Simulation summary

1. phosphosilicate glass (PSG) with P:Si = 1:8 (Si32P4O74 model), reaction P=O + HF → P(F)-OH of one molecule with one P=O bond, at one 1.46 Å bond picked as typical, with the attacked P bonded to 4 O, and the double bond's O to 1 P, with the molecule beside it, before it reacts: r²SCAN+rVV10 (remark: the glass is a bond-switching model) distance from the attacked P to the double bond's O 1.47 Å, distance between the attacked P and the F of the molecule 3.18 angstrom, separation of the migrating hydrogen from the molecule-derived fluorine 0.97 angstrom, distance from the double bond's O to the transferred H 1.57 Å
2. borophosphosilicate glass with a 3:2:14 molar ratio of boron to phosphorus to silicon (model composition Si28B6P4O75), reaction P=O + HF → P(F)-OH of one molecule with one P=O bond, at one 1.45 Å bond picked for a low transition state, with the attacked P bonded to 4 O, and the double bond's O to 1 P, at the transition state: r²SCAN+rVV10 (remark: the glass is a bond-switching model; other bonds change too; the highest of 2 saddles; a higher saddle may lie on the way) distance from the attacked P to the double bond's O 1.57 Å, distance between the attacked P and the F of the molecule 1.95 angstrom, separation of the migrating hydrogen from the molecule-derived fluorine 1.98 angstrom, distance from the double bond's O to the transferred H 0.97 Å